{"formula": "Na₅AsSe₄Br₂", "sg": "Amm2", "case": "(120) face", "xc": "r2SCAN+rVV10", "remark": "perhaps lowered by a distortion", "surface energy per unit area [J/m^2]": 0.3}
{"formula": "Ag₂HgSnTeSe₃", "sg": "Cm", "xc": "hybrid DFT (HSE06)", "computed E_g [eV]": 0.3}
{"formula": "η-Nb₃Ni₂Si", "xc": "DFT (r2SCAN)", "modulus of rigidity (G) [GPa]": 64, "modulus of elasticity in tension [GPa]": 174}
{"formula": "Cu₂BeSiTe₄", "sg": "I4̄", "xc": "r2SCAN+rVV10", "crystal density [g/cm3]": 5.66, "formation energy with respect to competing phases [meV/atom]": 7, "atomization energy per atom [eV per atom]": 3.55}
{"formula": "InZr₃N₂", "sg": "P6₃/mmc", "case": "(202̄3) face", "xc": "DFT (r2SCAN)", "surface energy per unit area [J/m^2]": 1.7}
{"formula": "trilithium arsenide", "sg": "P6₃/mmc", "xc": "hybrid DFT (HSE06)", "net magnetic moment μ [μ_B/atom]": 0.0}
{"formula": "ScPtAl", "sg": "P6₃/mmc", "case": "(0001) face", "xc": "DFT (r2SCAN)", "surface energy per unit area [J/m^2]": 1.4}
{"formula": "CeGa₂", "sg": "P6/mmm", "case": "(202̄1) face", "xc": "DFT (r2SCAN)", "WF [eV]": 3.8}
{"formula": "La2Hg3Sn3", "sg": "Pmmm", "xc": "DFT (r2SCAN)", "crystal density [g/cm3]": 9.54, "formation energy with respect to competing phases [meV/atom]": 28, "atomization energy per atom [eV per atom]": 2.92, "D(E_F) [per eV per atom]": 0.51}
{"formula": "MnFeAl", "sg": "P6₃/mmc", "case": "(112̄4) face", "xc": "DFT (r2SCAN)", "remark": "perhaps lowered by a distortion", "surface energy per unit area [J/m^2]": 1.9}
{"formula": "Y₃SnN", "sg": "Pm3̄m", "xc": "r2SCAN, from the optical spectrum", "ω_p,intra [eV]": 4.18}
{"formula": "orthorhombic lanthanum scandium oxide", "sg": "Pnma", "xc": "Boltzmann equation in the hybrid HSE06", "ratio of coherences' conductivity κ_C to total lattice thermal conductivity at room temperature (Boltzmann equation, HSE06) [%]": 9.00, "lattice thermal conductivity anisotropy ratio κ_max/κ_min at room temperature (BTE, HSE06)": 1.18, "lattice thermal conductivity along the least conductive direction at room temperature (BTE, HSE06) [W m⁻¹ K⁻¹]": 4.57, "mode-averaged relative phonon linewidth ⟨Γ/ω⟩ (HSE06 + BTE, 300 K) [%]": 2.70, "Tr(κ_ph)/3 at room temperature at the HSE06 level [W m⁻¹ K⁻¹]": 5.02}
{"formula": "ScZnIn", "sg": "P6̄2m", "xc": "DFT (r2SCAN)", "E_f [eV per atom]": -0.4}
{"formula": "InAl₄As₅", "sg": "Imm2", "xc": "r2SCAN+rVV10", "aa component of the lattice thermal conductivity tensor at room temperature (BTE with r2SCAN force constants) [W m⁻¹ K⁻¹]": 33.15, "BTE-calculated b-direction phonon thermal conductivity κ_ph at room temperature in r2SCAN [W m⁻¹ K⁻¹]": 18.81, "lattice thermal conductivity along the c axis at room temperature (BTE, r2SCAN) [W m⁻¹ K⁻¹]": 24.50, "thermal-conductivity-weighted median phonon mean free path at room temperature from r2SCAN BTE calculations [nm]": 291.5, "Tr(κ_L)/3 of the isotopically pure material at room temperature (BTE, r2SCAN functional) [W m⁻¹ K⁻¹]": 25.51, "four-phonon scattering fraction for heat-carrying modes at room temperature from the Boltzmann transport equation with r2SCAN [%]": 11.6}
{"formula": "CaNiIn₄", "sg": "Cmcm", "case": "compare: mixture", "xc": "LDA against the same mixture relaxed again", "LDA energy relative to the mixture of competing phases [meV/atom]": 2}
{"formula": "ScSi", "sg": "Pnma", "case": "(110) surface", "xc": "DFT (r2SCAN)", "WF [eV]": 3.8}
{"formula": "magnesium metastannate", "sg": "R3c", "xc": "hybrid DFT (HSE06)", "computed smallest direct gap [eV]": 4.26}
{"formula": "NaBaFe₄As₄", "sg": "Cmmm", "xc": "DFT (r2SCAN)", "computed E_g [eV]": 0.0}
{"formula": "Rh₃Sn", "sg": "P6₃/mmc", "xc": "DFT (r2SCAN)", "crystal density [g/cm3]": 11.72, "formation energy with respect to competing phases [meV/atom]": 20, "atomization energy per atom [eV per atom]": 5.13, "D(E_F) [per eV per atom]": 0.79}
{"formula": "Y₄BiTe₃", "sg": "I4/mmm", "xc": "r2SCAN+D4, for the best-conducting or the mean polarisation", "remark": "above a zero of ε1 at 1.68 eV that is too damped to count", "energy of the first plasmon for the polarisation of highest conductivity or averaged over polarisations [eV]": 15.67}
{"formula": "Li8TaO6", "sg": "P-1", "xc": "DFT (r2SCAN)", "maximum local magnetic moment [μ_B]": 0.37, "magnetic polarization J [T]": 0.00, "magnetic energy difference ΔE = E_other − E_FM (lowest-energy other order) [meV per magnetic atom]": -8}
{"formula": "Zr₆Co₂₃", "sg": "Fm3̄m", "xc": "DFT (r2SCAN)", "modulus of rigidity (G) [GPa]": 88, "modulus of elasticity in tension [GPa]": 226}
{"formula": "Sc₇Ir₂Te₂", "sg": "Imm2", "case": "(051) face", "xc": "DFT (r2SCAN)", "surface energy per unit area [J/m^2]": 1.0}
{"formula": "Ca3LaGe2", "sg": "Pmc21", "case": "(010) surface", "xc": "DFT (PBEsol)", "WF [eV]": 3.0}